Simulation summary

[r2SCAN shifted to the HSE06 gap] orthorhombic CsKMgH4 [Cmcm, orthorhombic]: a-axis refractive index at 589 nm = 1.80, b-axis refractive index at 589 nm = 1.81, refractive index n_c at 589 nm = 1.81
[r2SCAN] tetragonal ZnAs2O4 [P42/mbc, tetragonal]: shear modulus = 24.6 GPa, E = 64.7 GPa, Poisson's ratio (μ) = 0.32, calculated density = 4.64 g/cc, bulk modulus = 57.3 GPa, universal elastic anisotropy index = 3.5; vs measured: ZnAs2O4 (leiteite, P21/c): density = 4.62 g/cm³ (single crystal)
[r2SCAN] monoclinic Ca3Mg7Ag4 [C2/m, monoclinic]: σ_abs/V for a small spherical nanoparticle in water at λ = 400–700 nm = 24 μm²/μm³, σ_abs/V for a small spherical nanoparticle in water at λ = 700–1350 nm = 2.0 μm²/μm³
[r2SCAN] orthorhombic LaZnAl [Pnma, orthorhombic]: shear modulus = 41.4 GPa, E = 99.3 GPa, Poisson's ratio (μ) = 0.20, calculated density = 5.57 g/cc, bulk modulus = 53.9 GPa, universal elastic anisotropy index = 0.61
[r2SCAN] orthorhombic Sr3Zn8Al3 [Immm, orthorhombic]: density of states at the Fermi energy = 0.43 per eV per atom
[r2SCAN+rVV10] monoclinic SrCaBi4 [Pm, monoclinic]: position of the reflectivity dip = 490 nm, reflectance at the dip = 49 %
[r2SCAN+rVV10] hexagonal Y6WTe2 [P-62m, hexagonal]: ε_2 at 3 eV excluding the intraband (Drude) term = 9.3, ε_2 at 5 eV excluding the intraband (Drude) term = 8.3
[r2SCAN+rVV10] monoclinic K3Cr2UTe6 [C2/m, monoclinic]: Cr-site μ_spin magnitude (incl. SOC) = 3.43 μB, U-site μ_spin magnitude (incl. SOC) = 2.34 μB, net μ_spin (SOC) = 8.92 μB per formula unit
[r2SCAN] monoclinic Au2SbSe [Cm, monoclinic]: ε_2 at 0.5 eV excluding the intraband (Drude) term = 25, ε_2 at 0.75 eV excluding the intraband (Drude) term = 19, ε_2 at 1 eV excluding the intraband (Drude) term = 15, ε_2 at 1.25 eV excluding the intraband (Drude) term = 13, ε_2 at 1.5 eV excluding the intraband (Drude) term = 12, ε_2 at 2 eV excluding the intraband (Drude) term = 14
[r2SCAN] RbHIF7 [P-1]: elastic stiffness C44 = 6.0 GPa, elastic stiffness C55 = 8.5 GPa, elastic stiffness C66 = 9.0 GPa, elastic stiffness C14 = -1.9 GPa, elastic stiffness C15 = 3.1 GPa, elastic stiffness C16 = -0.6 GPa
[r2SCAN shifted to the HSE06 gap with spin–orbit coupling] tetragonal Li2Sc2Pd2PbSn [P-4m2, tetragonal]: calculated onset energy in excess of the band gap E_g = 0.45 eV, direct absorption onset at α = 10 μm⁻¹ = 1.12 eV, α_dir(589 nm) = 41 per μm, ideal PCE at 0.5 μm absorber thickness (direct transitions only) = 12.2 %
[r2SCAN] hexagonal Mo4ZnAlC2 [P-6m2, hexagonal]: position of the reflectivity dip = 500 nm, reflectance at the dip = 43 %
[r2SCAN] hexagonal CaFeAl9 [P63/mmc, hexagonal]: average Bader volume per Ca atom = 15.1 Å³, average Bader volume per Fe atom = 33.8 Å³, average Bader volume per Al atom = 15.9 Å³
[r2SCAN] monoclinic Sr2GaSn3 [Cm, monoclinic]: ΔH_f = -0.54 eV per atom
[r2SCAN] tetragonal Sc4CoRh3 [P4/mmm, tetragonal]: hyperbolic bandwidth = 0.00 eV, mean imaginary dielectric constant ε₂ due to interband transitions at wavelengths of 800 to 2500 nm = 40
[r2SCAN] Ba3Ag3Ga8 [Immm]: ε_2 at 3 eV excluding the intraband (Drude) term = 16, ε_2 at 5 eV excluding the intraband (Drude) term = 4.5
[r2SCAN] La3BeSbS7 [P63]: ΔH_f = -1.75 eV per atom
[r2SCAN] orthorhombic Pd2O3 [Cmmm, orthorhombic]: μ_0M = 0.029 T, spin polarization at E_F = -31 %
[r2SCAN] cubic MgPd3H [Pm-3m, cubic]: number of 4d electrons per palladium atom in filled states = 9.5, occupied Pd 4d band centre relative to E_F = -2.57 eV, number of 1s electrons per hydrogen atom in filled states = 1.1, occupied H 1s band centre relative to E_F = -7.33 eV
[r2SCAN+rVV10] rhombohedral Ac2SnI2 [R-3m, rhombohedral]: m_n* parallel to the (001) plane = 0.28 m₀, effective mass of electrons along the crystallographic c axis = 6.7 m₀
[r2SCAN] glauberite Na2Ca(SO4)2: elastic stiffness C44 = 36.6 GPa, elastic stiffness C55 = 22.7 GPa, elastic stiffness C66 = 42.1 GPa, elastic stiffness C15 = 7.6 GPa, elastic stiffness C25 = 0.7 GPa, elastic stiffness C35 = 3.6 GPa
[r2SCAN] monoclinic Ni7Si3 [C2/m, monoclinic]: shear modulus = 76.9 GPa, E = 206 GPa, Poisson's ratio (μ) = 0.34, calculated density = 7.76 g/cc, bulk modulus = 217 GPa, universal elastic anisotropy index = 0.89
[r2SCAN+rVV10 shifted to the HSE06 gap] tetragonal NaLa5Se8 [I-4, tetragonal]: n_⊥c (λ = 589 nm) = 3.04, refractive index n_c at 589 nm = 3.06
[r2SCAN] monoclinic HfTi2Ni2Pd2As4 [Pm, monoclinic]: minimum nickel–arsenic bond distance d_min = 2.31 angstrom, minimum palladium–arsenic bond distance d_min = 2.43 angstrom, minimum titanium–arsenic bond distance d_min = 2.49 angstrom, minimum hafnium–arsenic bond distance d_min = 2.68 angstrom
[r2SCAN] monoclinic Cs2Rb3OsO6 [C2/m, monoclinic]: ⟨q_Bader⟩(Cs) = 0.84 e, ⟨q_Bader⟩(Rb) = 0.84 e, ⟨q_Bader⟩(Os) = 2.71 e, ⟨q_Bader⟩(O) = -1.15 e
[r2SCAN] tetragonal YSc2AgN [P4/mmm, tetragonal]: ΔH_f = -0.95 eV per atom
[r2SCAN] NZP-type BaZr4(PO4)6: electron density-of-states effective mass = 9.1 m₀, CB effective density of states at 300 K = 6.9e+20 cm^-3, CB1–CB2 separation = 0.00 eV, effective mass of a hole (m*_h) = 19 m₀, m_h* (DOS) = 19 m₀, 300 K effective density of valence-band states N_V = 2.1e+21 cm^-3
[r2SCAN] trigonal LaRhPdIn [P-3m1, trigonal]: ΔH_f = -0.77 eV per atom
[r2SCAN+U] trigonal NaZnCrCl6 [P-31c, trigonal]: ΔH_f = -1.54 eV per atom
[r2SCAN] Sc2HfRh3Ge3 [Amm2]: bulk resistivity times mean free path along the axis where the product is largest = 52.8 ×10⁻¹⁶ Ω m²
[r2SCAN] tetragonal Zr2Rh2Cu2InAl [P-4m2, tetragonal]: ε_2 at 0.5 eV excluding the intraband (Drude) term = 37, ε_2 at 0.75 eV excluding the intraband (Drude) term = 13, ε_2 at 1 eV excluding the intraband (Drude) term = 29, ε_2 at 1.25 eV excluding the intraband (Drude) term = 31, ε_2 at 1.5 eV excluding the intraband (Drude) term = 16, ε_2 at 2 eV excluding the intraband (Drude) term = 10
[r2SCAN+rVV10] triclinic C4H4O2 [P-1, triclinic]: minimum hydrogen–oxygen bond distance d_min = 1.02 angstrom, minimum carbon–hydrogen bond distance d_min = 1.09 angstrom, first-neighbor distance r(C–C) = 1.21 angstrom, minimum carbon–oxygen bond distance d_min = 1.24 angstrom